DFT results

According to DD-RSH-CAM, In_Pb in galena (PbS) (space group Fm-3m, #225) has a distance between In and its nearest neighbor S in the +1 charge state of 2.65 Å and a displacement of In from the lattice site in charge state +1 of 0.00 Å.

According to r²SCAN, In_Zn in cubic ZnS (remark: this charge state isn't settled) has a distance between In and its nearest neighbor S in the 0 charge state of 2.59 Å and a displacement of In from the lattice site in charge state 0 of 0.16 Å.